DFT results

monoclinic Y$_6$As$_2$P$_3$Bi (C2) by HSE06 hybrid DFT (remark: doubtful: it includes the strain energy of another functional's geometry) -> mixing energy relative to Y$_6$As$_5$Bi and Y$_6$P$_5$Bi in the C2/m structure 4.781 meV atom⁻¹